Simulation summary

r2SCAN predicts that a neutral vanadium antisite on the antimony site in SbVO$_{4}$ in I4$_{1}$md (vs. pure elements, 24 atoms/cell) has an E$_{form}$ of -3.08 eV.
PET-MAD-S 1.6 (machine-learned potential) predicts that ordered Ba$_{0.5}$Sr$_{1.5}$Zn$_{4}$AlSn$_{3}$ in Fmm2 has a volume of 23.5 Å³ per atom.
PET-OMAD-S (machine-learned potential) gives the (100) surface of ZrTiSn in P4/nmm (9.9 Å film) an E$_{surf}$ of 1.86 J/m².
HSE06 predicts that Hf2WAl3 in R-3m has a volume of 17.5 Å³ per atom.
PET-OMat-S (machine-learned potential) predicts that ordered InAl$_{0.5}$Ga$_{0.5}$Se$_{3}$ in P1 has a bulk modulus K of 22 GPa.
HSE06+D3(BJ) gives a neutral chlorine antisite on the selenium site (ClSe) in AsSeCl in C2/m (36-atom host supercell) (remark: doubtful: a missing or small moment may come from starting with too little spin, or none) a calculated maximum gap around the Fermi energy of 1.596 eV and a calculated energy gap between occupied and unoccupied states of 0.000 eV.
r²SCAN-L predicts that an aluminum-on-indium substitution (AlIn) in La$_{2}$Pt$_{2}$In in P4/mbm (1 out of 6) has a mean density of states in a window of roughly ±0.4 eV centred on E$_{F}$ of 0.647 states/eV per atom.
HSE03 predicts that KCaAs (100) in P4/nmm (5.1 Å thick) has an IP of 2.71 eV.
HISS predicts that a neutral Cu vacancy in Hf3Cu2Zn3 in P-62m (24-atom cell) has a mean density of states in a window of roughly ±0.4 eV centred on E$_{F}$ of 0.597 states/eV per atom.
TM predicts that a neutral magnesium vacancy defect (VMg) (site 2 of 2) in magnesium chromate in C2/m (vs. pure elements, 24 atoms/cell) (remark: doubtful: it includes the strain energy of another functional's geometry) has an E$_{form}$ of 9.13 eV.
r2SCAN gives NbVRu$_{2}$ in P4/mmm a ΔH$_{f}$ of -0.31 eV atom⁻¹.
PBEsol predicts that CoIrSb$_{2}$P$_{2}$ in Pc has a ΔH$_{f}$ of -0.51 eV atom⁻¹.
rVV10 gives an arsenic-on-germanium substitution (AsGe) (5-fold site) in ZrNi$_{2}$Ge$_{3}$ in I4/mmm (1 out of 12) a mean density of states in a window of roughly ±0.4 eV centred on E$_{F}$ of 0.398 states/eV per atom.
r2SCAN gives TaMnCo$_{2}$ in Fm-3m a mean density of states in a window of roughly ±0.4 eV centred on E$_{F}$ of 0.426 states/eV per atom, a spin polarization near E$_{F}$ of 73.78 % and a highest spin moment of any atom of 3.638 μ_B.
r²SCAN+rVV10 predicts that FePt$_{2}$Ni$_{6}$ in C2/m has a net magnetic moment μ of 0.91 Bohr magnetons per atom.
r2SCAN predicts that a neutral Sc vacancy in ScCo4Al3 in P4/mmm (32-atom cell) has a mean density of states in a window of roughly ±0.4 eV centred on E$_{F}$ of 0.350 states/eV per atom.